* amorphous SiO₂ with a surface OH density of 4.1 nm⁻², C atom (in C6H16N2Zr; bonded to 3 H and C; one of 2 alike) of the adsorbed product of the step O-H* + O-Zr(NEtMe)3* → (O)2Zr(NEtMe)2* + HNEtMe (earlier: Zr(NEtMe)4 binds at O-H and loses NEtMe as HNEtMe), adsorbed at a surface density of 0.69 × 10¹⁴ per cm²: r²SCAN on r²SCAN+rVV10 geometries (remark: one small patch, and a learned potential made the glass; the surface is metastable, as it has a lower form; the product may have lower forms) ground-state partial charge on C from Bader analysis -0.01 e, q_Bader(C) with the core hole (hole charge included) -1.11 e, adsorbate Bader electron gain in the core-hole state (overstates charge transfer) 0.07, highest minus lowest initial-state C 1s core-level shift (CLS) among like atoms 0.11 eV
* rhombohedral LaAlO₃, Cr-for-Al substitution (Cr_Al), energetically preferred configuration in each charge state: DD-r²SCAN (remark: rough, as the host's stress is far from linear; the supercell may bias an open shell's anisotropy; not checked against measurements) minimum principal component of the elastic dipole tensor for q = 0 (positive = expansive) 5.3 eV, median of the three elastic dipole tensor eigenvalues for the defect with charge 0 (positive when the crystal tends to expand) 6.4 eV, P1 in the 0 charge state (elastic dipole principal values ordered P1 ≥ P2 ≥ P3, positive for dilatation of the crystal) 6.4 eV
* polar Pca2₁ phase of ZrO₂ with 3.12 cat.% Al and H on 1.56% of anion sites, zero external stress, one Zr₃₁AlO₆₃H SQS supercell, one domain, index 1 for the long axis and 3 for the polar axis, pointing along P relative to fluorite: PBEsol (remark: not checked against measurements) piezoelectric charge constant d33 -3.1 pm/V, piezoelectric charge constant d31 -2.6 pm/V, piezoelectric charge constant d32 -3.0 pm/V, piezoelectric charge constant d15 -3.5 pm/V, piezoelectric charge constant d24 9.8 pm/V, film piezoelectric modulus d33,f under substrate clamping, along c -4.89 pm/V
* polar orthorhombic Hf₀.₅Zr₀.₅O₂ (space group 29) with cation-site Lu at 6.25% and compensating O vacancies on 1.56% of the O sublattice, 0% biaxially strained (001) film, disorder represented by a single Hf₁₅Zr₁₅Lu₂O₆₃ SQS, concerted polarization flip along the tetragonal pathway: r²SCAN (remark: the same calculation in r2SCAN+rVV10 missed its lab check; real films switch at far lower fields) forward intrinsic coercive field (maximum-slope estimate from the switching path) 10.8 MV/cm, ideal coercive field from the steepest point of the switching energy profile, backward 9.8 MV/cm